Simulation summary

When hcp Ru (21-31) twin boundary, S segregant (one solute atom per 0.93 nm²) is calculated with r²SCAN (remark: not checked against measurements; the host has moments that may be an artifact), the solute segregation energy at the as-cleaved fracture surface, no redistribution to more stable sites, relative to a substitutional site in bulk Ru (negative means attraction to the surface) is -4.92 eV.